compound  space group  system  method  remark  result
low quartz (SiO2)  -  point defect P_O, overall spin moment 2 μB when the defect charge is +1, 1 μB when it is 0  DFT-HSE06  the spin is unsure; such barriers missed their lab check, and real ones can be far lower  classical barrier for hole capture at charge state 0 (configuration-coordinate diagram) 0.27 eV; Marcus barrier height for hole trapping at the defect with charge 0 0.20 eV
hydroxylated α-Al2O3(0001) termination with 15.3 μ-OH/nm²  -  surface O atom (bonded to H and Al, and to Al of the adsorbate; donating 2 H bonds to O; 0.2 Å above the adsorbate-free surface's top heavy atom) beside the adsorbed product of the step O-H* + O-AlMe2* → (O)2AlMe* + CH4 (earlier: AlMe3 monomer binds at O-H and loses Me as CH4), adsorbed at an areal density of 0.73/nm²  r²SCAN ΔSCF on r²SCAN+rVV10 geometries  its lab check passed, but had no case like this; the product may have lower forms  O 1s XPS peak position on a binding-energy scale zeroed at the adsorbate-free surface's vacuum level and calibrated with one measured line 536.29 eV; O 1s core-level shift with respect to the substrate line 2.05 eV; O 1s initial-state shift vs. the substrate line 1.42 eV; final-state (screening) contribution to the O 1s binding energy shift from the substrate line 0.63 eV
monoclinic HfO2  P21/c  F_O-F_O associate, charge -1, spin 1/2, on the O site with 3 Hf at a mean 2.08 Å and the O site with 3 Hf at a mean 2.08 Å, about C1 symmetry, nucleus: Hf with 5 O at 2.05 to 2.60 Å and 1 F at 2.23 Å, with the most spin  DD-PBE0 on HSE06 geometries  -  net unpaired spin inside the atomic Voronoi polyhedron 0.340 electrons
F impurity in a Σ7 [-111](321) symmetric tilt boundary of FCC Rh  -  taking the place of rhodium atoms, 3.7 solute atoms per square nanometre  DFT-r2SCAN  the solute changed the boundary's structure  d_min(F-Rh) 2.10 Å; net atomic charge of the F solute from Bader analysis -0.68 e; Δδn (normal expansion, relative to clean GB) -0.03 Å
bare W(110) slab  -  reaction HfCp2Me2 → Hf(C5H5)2Me* + Me* (HfCp2Me2 = bis(cyclopentadienyl)dimethylhafnium) at a full inhibitor layer of butanal (bound by butanal → C4H7O* + ½ H2; 4.0 per nm²), less one molecule per cell,, 1.48 nm² supercell, gas pressure 10 Pa  transition-state theory on optB88-vdW//r²SCAN+rVV10  not checked against measurements; a higher saddle may lie on the way; from a constrained structure, not a true saddle; other bonds change too; the inhibitors move aside, over an unknown barrier; the top may be a constrained point on the way into the layer; with estimated vibrations  common logarithm of the net per-site reaction rate in s⁻¹ at 150 °C, competition from other reactions ignored 2.9; common logarithm of the net per-site reaction rate in s⁻¹ at 250 °C, competition from other reactions ignored 1.3; common logarithm of the net per-site reaction rate in s⁻¹ at 350 °C, competition from other reactions ignored -1.5
AlCpI2 adsorbed on Al-terminated θ-CuAl2(001)  -  -  rev-vdW-DF2  an adsorbate has partly split  shortest bond from adsorbate Al to surface Al 2.58 Å; nearest surface Al distance from adsorbate I 2.70 Å; length of the longest Al-C bond within the adsorbed species 2.48 Å; d_max(C-C) within the adsorbate 1.44 Å; length of the longest Al-I bond within the adsorbed species 3.12 Å
low-density amorphous InGaZnO4 (4.75 g/cm³)  -  O atom (bonded to 1 In, 1 Ga and 1 Zn; to 2 In, 1 Ga and 1 Zn without the defect; 3.29 Å from the defect) at an O vacancy (charge +2; the missing O was bonded to 2 In and 2 Zn; nearest metals Zn at 1.9 Å, Zn at 2.3 Å, In at 2.3 Å, In at 3.0 Å and Zn at 3.3 Å)  DFT-r2SCAN  such values missed their lab check; a learned potential made the glass; the structure isn't a minimum in HSE06; includes a lasting rearrangement of the glass; the sign means little, as η is near 1  ¹⁷O quadrupolar coupling constant C_Q -4.50 MHz; quadrupole asymmetry parameter η 0.97
Al3Ni  Pnma  migration of a lattice Ni atom into a neighboring V_Ni site, 4.07 Å hop along (0.26, 0.5, 0.11) in fractional coordinates  r²SCAN + a wind-force scattering model  this method missed its lab check; its sign is often wrong in transition metals; the jump passes through an intermediate minimum  wind effective valence times resistivity, K, with the current parallel to the atomic jump (negative sign for a wind force along the electron flow) -295 μΩ·cm; electron-wind coefficient K = Z*_wind ρ for current along a (negative for a push along the electron flow) -427 μΩ·cm; K (= Z*w·ρ, I ∥ b, negative along the electron flow) -272 μΩ·cm
SiCl2F2* → SiCl2F* + F* on Ni/Si-terminated NiSi(111)  -  -  RPBE//rev-vdW-DF2  not checked against measurements  reaction energy E_rxn, non-interacting separate adsorbates -1.03 eV
amorphous InGaZnO_x (In/Ga/Zn molar ratio 1/1/2)  -  O atom (bonded to 2 Ga and 1 Zn; 2.60 Å from the defect) at interstitial H (charge -1; as H on metal; nearest metals Zn at 1.8 Å, In at 1.9 Å, Zn at 2.9 Å, Ga at 3.0 Å and Zn at 3.2 Å)  LAK on r²SCAN geometries  such values missed their lab check; a learned potential made the glass; usually not the lowest form at this charge  ¹⁷O quadrupolar coupling constant C_Q 5.12 MHz
copper adatom on platinum (111)  -  -  transition-state theory on r²SCAN+rVV10  this method missed its lab check on barriers; the program warned about an electronic state  site-to-site jump frequency per path along the easiest direction at 25 °C 1.2e+09 s⁻¹; site-to-site jump frequency per path along the easiest direction at 100 °C 5.6e+09 s⁻¹; site-to-site jump frequency per path along the easiest direction at 250 °C 3.3e+10 s⁻¹; site-to-site jump frequency per path along the easiest direction at 400 °C 8.6e+10 s⁻¹
bare W(110) vs. a-Ta2O5 (4.7 OH/nm²)  -  initial uptake of tetrakis(dimethylamido)hafnium after the inhibitor trimethoxy(propyl)silane (100 Pa; a layer with a one-molecule gap in each cell wherever it stays), precursor gas at 10 Pa  transition-state theory on optB88-vdW//r²SCAN+rVV10 (no better than guessing on published processes)  r2SCAN+rVV10 missed its lab check on sticking probabilities; first steps on ideal surfaces, not a film's selectivity; one patch of a glass that a learned potential made; the slab has a lower form; this approach missed its lab check on selectivity; uptake on Ta2O5 may be too high  log10 of the uptake rate ratio of W(110) to Ta2O5 at 150 °C 0.0